With r2SCAN+rVV10, we obtain for Rb3AsBr6 [P21/c, No. 14] a CBM effective mass of 1.90 m0.
Calculations on Pd6GeSi2 [P-62m] with r2SCAN meta-GGA yield an elastic modulus c11 of 225 GPa, an elastic modulus c12 of 176 GPa, an elastic modulus c13 of 163 GPa, an elastic modulus c33 of 188 GPa and an elastic modulus c44 of 94.3 GPa.
Calculations on Fr3Ca2H7 [I4/mmm, No. 139] with r2SCAN + spin-orbit coupling yield a spin-orbit-induced spin splitting in the valence band of 0.00 meV, a linear-in-k valence-band spin-splitting parameter of 0.00 eV Å, a spin splitting of the conduction band of 0.00 meV and a conduction-band spin-splitting constant α of 0.00 eV Å.
With r2SCAN+rVV10, we obtain for Ba2IrN [P4/mmm, No. 123] an electron population outside the atomic regions per formula unit of 0.05.
With r2SCAN meta-GGA, we obtain for Ti2Co2Pt2ZnAl [P-4m2, No. 115] a nearest-neighbour bond length d(Pt–Al) of 2.60 Å, a nearest-neighbour bond length d(Ti–Pt) of 2.60 Å, a nearest-neighbour bond length d(Co–Zn) of 2.62 Å and a nearest-neighbour bond length d(Ti–Co) of 2.62 Å.
Calculations on KNO [C2/m, No. 12] with r2SCAN meta-GGA yield a mh* (∥ c) of 1.8 m0, a hole effective mass along [010] of 4.3 m0 and a hole effective mass along a* of 8.4 m0.
Calculations on MgCr3O(PO4)3 [P21/m] with r2SCAN+U yield a normalized volume derivative of the magnetic moment, (V/M)(dM/dV) of 0.05 and a modulus of hydrostatic compression of 73.9 GPa.
With r2SCAN meta-GGA, we obtain for Y2IrPt3Ga4 [P-4m2] a real relative permittivity (n² − k²) at 633 nm of -1.9 and an absorptive part ε2 of the complex permittivity for 633 nm light of 14.
With r2SCAN meta-GGA, we obtain for CsTcF5 [Imma] a nearest-neighbour bond length d(Tc–F) of 1.91 Å and a nearest-neighbour bond length d(Cs–F) of 3.01 Å.
With r2SCAN meta-GGA, we obtain for Fe3AuN [Pm-3m, No. 221] a plasma frequency of 3.32 eV, a root-mean-square Fermi velocity of 3.18 ×10⁵ m/s, a ρ0λ product of 17.0 ×10⁻¹⁶ Ω m² and a degree of spin polarization of the current of 19 %.
With r2SCAN meta-GGA, we obtain for layered perovskite RbLaNb2O7 [Imma, No. 74] a crystallographic density Dx of 5.16 g/cm^3.
Calculations on Nb4As3 [Cmcm] with r2SCAN meta-GGA yield a 4d orbital population per Nb atom (occupied states) of 4.4, an EF-referenced center of mass of the occupied Nb 4d partial DOS of -2.88 eV, a 4s orbital population per As atom (occupied states) of 1.4, an EF-referenced center of mass of the occupied As 4s partial DOS of -12.26 eV, a 4p orbital population per As atom (occupied states) of 3.5 and an EF-referenced center of mass of the occupied As 4p partial DOS of -4.48 eV.
With r2SCAN meta-GGA, we obtain for Pt2InSn [P-6m2] a volume-normalised absorption cross-section of a small spherical particle in water over 400–700 nm of 18 μm²/μm³ and a volume-normalised absorption cross-section of a small spherical particle in water over 700–1350 nm of 7.2 μm²/μm³.
Calculations on C20H36NiS8 [P-1, No. 2] with HSE06 hybrid DFT yield a calculated energy band gap of 0.70 eV.
Calculations on AgInS2 [Pna21] with r2SCAN meta-GGA yield a DOS effective mass md* of the conduction band of 0.14 m0, an effective DOS Nc (T = 300 K) of 1.4e+18 per cm³, a ΔE to next CB of 1.34 eV, an effective mass of holes of 1.1 m0, a density-of-states mass md* for holes of 1.4 m0 and a Nv at 300 K of 4e+19 per cm³.
With r2SCAN meta-GGA, we obtain for ScZr2Co [Pnma, No. 62] a mean interband ε″ (800–2500 nm) of 44.
With r2SCAN meta-GGA, we obtain for Ca2PdAu3Zn4 [P-4m2, No. 115] a bulk elastic modulus of 82 GPa.
Calculations on Li4PbTiO6 [C2, No. 5] with r2SCAN meta-GGA yield an E(VB) − E(VB−1) of 0.05 eV.
With r2SCAN+U shifted to the HSE06 gap, we obtain for SrLa2Cr2O7 [I4/mmm, No. 139] an ordinary-ray index of refraction at a wavelength of 589 nm of 2.15 and a real part of the refractive index for E ∥ c at 589 nm of 2.20.
Calculations on La11Ni4Si6 [C2/m, No. 12] with r2SCAN meta-GGA yield a nearest-neighbour bond length d(Ni–Si) of 2.44 Å, a nearest-neighbour bond length d(La–Ni) of 2.82 Å and a nearest-neighbour bond length d(La–Si) of 3.09 Å.
Calculations on Mg4IrSn [P-1] with r2SCAN meta-GGA (remark: metallic, and in good metals electrons carry most of the heat) yield a B/G of 2.74, a longitudinal acoustic velocity of 3.42 km/s, a sound velocity vT (shear mode) of 1.70 km/s, a mean sound speed of 1.90 km/s, a Debye temperature θD of 202 K and a minimum lattice thermal conductivity of 0.48 W m⁻¹ K⁻¹.
Calculations on BaZn2(AsO4)2 [P21/c, No. 14] with r2SCAN meta-GGA yield a bulk elastic modulus of 55 GPa.
With r2SCAN+U, we obtain for BaMn3(PO4)3 [Imma, No. 74] a CBM effective mass of 1.30 m0.
With r2SCAN meta-GGA, we obtain for LaTaVGe2 [I-4m2] an EFG Vzz (Ge) of 9.67 ×10²¹ V/m², an EFG asymmetry parameter η at the Ge site of 0.46, an absolute value of the nuclear quadrupole coupling constant of germanium of 45.8 MHz and a max. NQR freq. (Ge) of 7.51 MHz.
Calculations on Nb(AsF6)F4 [P-1, No. 2] with r2SCAN+rVV10 yield an a-axis electron effective mass of 3.7 m0.
Calculations on Zn2NiMn3O8 [C2/m, No. 12] with r2SCAN+U shifted to the HSE06 gap yield a refractive index n (λ → ∞) of 2.31, an electronic part of the relative permittivity (εel) of 5.33, a real refractive index (589 nm) of 2.49, a long-wavelength birefringence of 0.080, a birefringence at 589 nm of 0.067 and a direct optical absorption onset E_onset at 1 μm⁻¹ of 1.84 eV.
Calculations on ScRuIr2B [P4/mmm] with r2SCAN meta-GGA yield a cell volume per atom of 13.8 Å³ per atom.
With r2SCAN meta-GGA, we obtain for AcScNpO6 [P-31c, No. 163] a Np spin moment magnitude (with SOC) of 0.94 Bohr magnetons and a total ms (with SOC) of 0.94 μB per formula unit.
Calculations on U2VS6 [P21/c, No. 14] with r2SCAN meta-GGA yield a 6d orbital population per U atom (occupied states) of 2.4, a 5f orbital population per U atom (occupied states) of 2.9, an EF-referenced center of mass of the occupied U 5f partial DOS of -0.95 eV, a 3d orbital population per V atom (occupied states) of 3.7, an EF-referenced center of mass of the occupied V 3d partial DOS of -2.35 eV and a 3p orbital population per S atom (occupied states) of 4.4.
Calculations on Ta3Mn7FeAl [P3m1] with r2SCAN meta-GGA yield a modulus of rigidity of 100 GPa, an elastic modulus (E) of 241 GPa, a Poisson's ratio of 0.20, a crystallographic density Dx of 10.3 g/cm^3, a modulus of hydrostatic compression of 133 GPa and a universal anisotropy factor AU of 0.05.
Calculations on PuI2Br [Immm] with r2SCAN+rVV10 yield a hole mass mh along the layers of 3.5 m0, a density-of-states mass md* for holes of 2.2 m0, a Nv at 300 K of 8e+19 per cm³, an E(VB) − E(VB−1) in the spin channel of the valence-band maximum of 0.07 eV and an absolute energy difference between the majority- and minority-spin VBMs of 0.95 eV.
Calculations on Hf2SbSe6 [C2/m, No. 12] with r2SCAN+rVV10 yield an imaginary part of the interband dielectric function at 0.5 eV of 2.8, an imaginary part of the interband dielectric function at 0.75 eV of 4.9, an imaginary part of the interband dielectric function at 1 eV of 5.5, an imaginary part of the interband dielectric function at 1.25 eV of 3.1, an imaginary part of the interband dielectric function at 1.5 eV of 5.2 and an imaginary part of the interband dielectric function at 2 eV of 8.4.